[r2SCAN+D3(BJ)] C7H8O2Se (space group P-1, No. 2) (remark: doubtful): hole mass (harmonic mean over directions) = 2.639 m_e
[PBEsol+SOC] triiron nitride (space group P-6m2, No. 187): net magnetic moment = 0.67 μB/atom; vs experimental value: Fe3N (ε, P6322): saturation moment per atom = 1.49 μB (298 K)
[HSE06] MoS2SnTe2 (space group P-3m1, No. 164), lattice fixed to that of ZrSnS2Te2: calculated band gap = 0.00 eV
[PBEsol] Al3GaLa4 (space group C2/m, No. 12): formation energy = -0.45 eV/atom
[r2SCAN+rVV10] AuCN (space group R3m): calculated smallest direct gap = 3.209 eV
[PBEsol] Sr2HfTiO6 (space group I4/m) (remark: doubtful): mean electron effective mass = 0.76 m_e
[PBEsol] FeMnZn2 (space group I4/mmm, No. 139), at 3 GPa: elastic constant C12 = 132.7 GPa, elastic constant C13 = 133.8 GPa, elastic constant C33 = 203.8 GPa, elastic constant C44 = 125.0 GPa, largest spin moment on one atom = 2.874 μB, Poisson's ratio (Hill average) = 0.295
[PET-OMat-S (machine-learned potential)] chromium diarsenide (space group Cmc2_1, No. 36) (remark: without LO-TO splitting): highest zone-center phonon frequency = 288 cm-1
[MACE-MPA-0 (machine-learned potential)] Cd4MgO5 (space group I4/m, No. 87): bulk modulus = 125 GPa
[PBEsol+SOC] CuGaMn2N (space group P4/mmm, No. 123) (remark: not the ground state): density of states within about 0.2 eV of the Fermi level = 0.717 states/eV per atom, largest spin moment on one atom = 2.762 μB, largest orbital moment on one atom, in size = 0.035 μB
[MACE-MPA-0 (machine-learned potential)] Cd2Mg2S5Zn (space group R3m, No. 160): bulk modulus = 72 GPa
[LAK] AuNiSn8 (space group C222, No. 21) (remark: doubtful: it includes the strain energy of another functional's geometry): formation energy = 0.19 eV/atom